With HSE, we obtain for orthorhombic Pd3 Ti2 Zn6 Zr1 [Imm2, orthorhombic] an electronic density of states near the Fermi level (within about 0.4 eV) of 0.374 states/eV per atom. With GGA-PBEsol, we obtain for rhombohedral Al1 Ga1 In3 P5 [R3m, rhombohedral] (remark: without LO-TO splitting) a highest optical phonon frequency at Γ of 438 1/cm. With GW (G0W0@PBEsol), we obtain for monoclinic Hg1 Mg1 S2 [C2/m, monoclinic] a computed minimum direct energy gap of 3.279 eV. With HSE, we obtain for orthorhombic Mo1 P4 Ta2 Zr1 [Pmm2, orthorhombic] an electronic density of states near the Fermi level (within about 0.2 eV) of 0.164 states/eV per atom. With GGA-PBEsol, we obtain for Rb3K3Te2SSe3 [R3] a cell volume per atom of 37.5 A^3/atom. Calculations on Sn4Ge7Pb [P3m1] with SOGGA yield an E_f of 0.13 eV atom⁻¹. With GGA-PBEsol, we obtain for rhombohedral Mg5 S1 Te4 [R3m, rhombohedral] a minimum optical phonon frequency ω_min at the Γ point (imaginary modes negative) of 25.24 1/cm, a direction-averaged lattice contribution to the thermal conductivity at 300 K of 4.977 W/m-K, a lattice thermal conductivity perpendicular to the c axis at 300 K of 5.501 W/m-K and an isotopically pure lattice thermal conductivity κ_pure at 300 K, averaged over x, y and z of 5.100 W/m-K. Calculations on CaPdAg4 [F-43m] with GGA-PBEsol yield an electronic density of states near the Fermi level (within about 0.2 eV) of 0.260 states/eV per atom, an arithmetic mean of the Voigt and Reuss shear moduli of 35.72 GPa, a Hill-averaged Young's modulus of 95.25 GPa, an elastic stiffness c11 of 131.9 GPa, an elastic stiffness c12 of 76.75 GPa and an elastic stiffness c44 of 42.47 GPa.